Computed values

When the sublimation 1/2 Ga2(C3H7S)6(s) → GaC9H21S3(g) (C3H7S has SMILES CC(C)[S-]) (ordered model of a disordered molecular crystal, space group P-1, Z = 1 (primitive cell), hypothetical packing from the Al analogue) is calculated with r2SCAN-D4//rev-vdW-DF2 (remark: the same calculation in rev-vdW-DF2 missed its lab check on differences between like compounds), the molar sublimation enthalpy Δ_subH_m(298 K) is 132.4 kJ mol⁻¹.